First-principles data

DFT (LDA) gives GaBAl6P8 (#1) an energy of mixing ΔE_mix (reference states: GaAl3P4 and BAl3P4, both in space group Cc) of 4.845 meV per atom and a direction-averaged hole mass m_h (harmonic mean) of 0.332 m_e.